Simulation summary

Sn5Ge2Si3 (R3m) was studied in MACE-MPA-0 (machine-learned potential), where its elastic stiffness c44 equals 13.33 GPa, its ν (Hill average) equals 0.363 and its Vickers hardness predicted by an empirical model equals 2.543 GPa.
ordered GeTe0.25Se0.75 (R3m) was studied in DFT-r2SCAN, where its elastic stiffness c44 equals 28.60 GPa, its ν (Hill average) equals 0.245, its longitudinal acoustic velocity (polycrystalline average) equals 3.336 km/s, its transverse elastic wave velocity in the polycrystal equals 1.940 km/s and its Debye temperature from elastic constants equals 218.9 K.
Within MACE-MPA-0 (machine-learned potential), In3P2As (P-3m1) is found to have an elastic stiffness c44 of 37.83 GPa and a ν (Hill average) of 0.310.
Within PET-MAD-S 1.6 (machine-learned potential), rorisite (CaFCl) is found to have an elastic stiffness c44 of 33.77 GPa, a ν (Hill average) of 0.282, a longitudinal acoustic velocity (polycrystalline average) of 5.294 km/s, a transverse elastic wave velocity in the polycrystal of 2.916 km/s and a Debye temperature from elastic constants of 375.0 K.
Within MACE-MPA-0+D3(BJ) (machine-learned potential), Sc2GaAlO6 (R3) is found to have an elastic stiffness c44 of 86.10 GPa, a highest phonon frequency at q = 0 for the cell used in the calculation of 708.1 cm^-1, a ν (Hill average) of 0.295, a longitudinal acoustic velocity (polycrystalline average) of 8.306 km/s, a transverse elastic wave velocity in the polycrystal of 4.476 km/s and a Debye temperature from elastic constants of 682.0 K.
AgCuAl2 (R3m) was studied in EAM (force field), where its elastic stiffness c44 equals 32.31 GPa, its ν (Hill average) equals 0.355, its longitudinal acoustic velocity (polycrystalline average) equals 5.127 km/s, its transverse elastic wave velocity in the polycrystal equals 2.431 km/s and its Debye temperature from elastic constants equals 325.4 K.
Within MACE-MPA-0 (machine-learned potential), GdEuO2 (R3m) is found to have an elastic stiffness c44 of 33.49 GPa, a ν (Hill average) of 0.303, a longitudinal acoustic velocity (polycrystalline average) of 4.147 km/s, a transverse elastic wave velocity in the polycrystal of 2.205 km/s and a Debye temperature from elastic constants of 269.0 K.
In3PAsSb (P3m1) was studied in PET-OMAD-S (machine-learned potential), where its elastic stiffness c44 equals 20.44 GPa, its ν (Hill average) equals 0.306, its Vickers hardness predicted by an empirical model equals 3.469 GPa, its longitudinal acoustic velocity (polycrystalline average) equals 3.898 km/s, its transverse elastic wave velocity in the polycrystal equals 2.060 km/s and its Debye temperature from elastic constants equals 222.5 K.
Within DFT-PBEsol, K5Sr2Bi3 (I4/mmm) is found to have an elastic stiffness c44 of 10.17 GPa.
Within SevenNet-0+D3(BJ) (machine-learned potential), Zn5SSe2Te2 (R3m) is found to have an elastic stiffness c44 of 16.02 GPa.
Within PET-OMat-S (machine-learned potential), TiTaSi2 (R-3m) is found to have an elastic stiffness c44 of 89.37 GPa.
Fe5Co4Ni (P4/mmm) was studied in EAM (force field), where its elastic stiffness c44 equals 123.7 GPa.